DFT results

Fddd TiGe2(111) on R-3m CaUO4(01-12) / r2SCAN+rVV10 (remark: this method failed a lab check: work of separation) / ideal work of separation 0.857 J m⁻²
ScAs(100) (Fm-3m) grown on BaSiO3(001) (P212121) / r2SCAN+rVV10 (remark: this method failed a lab check: work of separation) / ideal work of separation 0.767 J m⁻²
I41/amd Sn(100) on P63/mmc Co(0001) / r2SCAN+rVV10 / ideal work of separation 2.50 J m⁻² / shortest interfacial contact distance 2.53 Å / Φ(film) − Φ(substrate) -0.928 eV
Ag3PS4(110) (Pmn21) grown on GaN(10-10) (P63mc) / r2SCAN+rVV10 / ideal work of separation 0.956 J m⁻² / shortest interfacial contact distance 2.14 Å / interface dipole potential step ΔV 0.187 eV
Cr3C(010) (Pnma) grown on Ti5Si3(10-10) (P63/mcm) / r2SCAN+rVV10 / ideal work of separation 5.12 J m⁻² / shortest interfacial contact distance 2.27 Å / Φ(film) − Φ(substrate) 0.738 eV
NbIr(101) (P4/mmm) grown on LaTe(100) (Fm-3m), lattice match 2 / r2SCAN+rVV10 / ideal work of separation 2.33 J m⁻² / shortest interfacial contact distance 2.87 Å / Φ(film) − Φ(substrate) 1.39 eV
VTc(110) (Pm-3m) grown on HfO2(110) (Pca21) / r2SCAN+rVV10 (remark: this method failed a lab check: work of separation) / ideal work of separation 2.60 J m⁻²
ScAl3(100) (Pm-3m) grown on As2Te3(100) (C2/m) / r2SCAN+rVV10 (remark: this method failed a lab check: work of separation) / ideal work of separation 1.28 J m⁻²
TcP3(100) (Pnma) grown on Zn3Mo2O9(001) (P21/m) / r2SCAN+rVV10 / ideal work of separation 0.997 J m⁻² / shortest interfacial contact distance 2.26 Å / interface dipole potential step ΔV 0.0319 eV
CaF2(110) (Fm-3m) grown on ZnSiAs2(110) (I-42d) / r2SCAN+rVV10 / ideal work of separation 0.859 J m⁻² / shortest interfacial contact distance 1.70 Å / interface dipole potential step ΔV -2.28 eV
R-3m RbLuSe2(10-14) on P2/c YTaO4(001) / r2SCAN+rVV10 / ideal work of separation 0.869 J m⁻² / shortest interfacial contact distance 2.17 Å / interface dipole potential step ΔV -0.967 eV
P42/mnm IrO2(100) on Amm2 BaTiO3(010), fit 3 / r2SCAN+rVV10 (remark: this method failed a lab check: work of separation) / ideal work of separation 1.94 J m⁻²
CaO2(001) (I4/mmm) grown on La2SiO5(100) (P21/c) / r2SCAN+rVV10 / ideal work of separation 0.978 J m⁻² / shortest interfacial contact distance 2.32 Å / interface dipole potential step ΔV 0.775 eV
Er(0001) (P63/mmc) grown on PdCoO2(01-12) (R-3m) / r2SCAN+rVV10 / ideal work of separation 4.52 J m⁻² / shortest interfacial contact distance 2.04 Å / Φ(film) − Φ(substrate) -1.54 eV
R-3m KLaO2(0001) on Pmn21 Cu2CdGeS4(010) / r2SCAN+rVV10 / ideal work of separation 0.258 J m⁻² / shortest interfacial contact distance 3.38 Å / interface dipole potential step ΔV -2.22 eV
Cu(111) on SrO-ended SrTiO3(001) (cubic perovskite structure) / r2SCAN+rVV10 (remark: this method failed a lab check: a work of adhesion's change between two substrates) / ideal work of separation 0.890 J m⁻² / work of adhesion (lesser of the work of separation and twice the metal surface energy) 0.890 J m⁻² / equilibrium contact angle 121 deg